Computed values

- Mg4In3H2 (I4/mmm): PBEsol atomic volume 17.8 Å³ per atom